Calculated properties

RPBE//r²SCAN+rVV10 gives the removal of one surface atom as SiBr3(g) on initially bare Si(111)-(2×2) adatom–rest-atom surface after adsorption of 7.8 HBr per nm² (surface unit cell of 1.53 nm²) (remark: not checked against measurements; a rebuilt layer, which a real surface needn't reach; an upper bound) a ΔE_rem (minimum over sites found, any ligands supplied by the surface) of 1.00 eV.